CaCo<sub>2</sub>O<sub>14</sub>P<sub>4</sub> (P1)
functional: r²SCAN+U
hole mass (at 17° from [110]): 7.4 m_e
hole mass (at 21° from [1−10]): 19 m_e
hole mass (at 18° from the normal to the ab plane): 31 m_e

BiBr<sub>5</sub>Cs<sub>2</sub> (Pnma)
functional: r²SCAN shifted to the HSE06 gap+SOC
refractive index at long wavelengths: 2.04
electronic permittivity: 4.17
refractive index at 589 nm: 2.20
birefringence at long wavelengths: 0.052
birefringence at 589 nm: 0.087
Abbe number: 6.7

CuNiF2 (R-3m)
functional: r²SCAN+U+rVV10
magnetisation: 0.42 T
spin polarisation at Fermi level: -3 %

As<sub>3</sub>Na<sub>5</sub>Sn (P2<sub>1</sub>/c)
functional: r²SCAN
r2SCAN gap without the coupling: 1.00 eV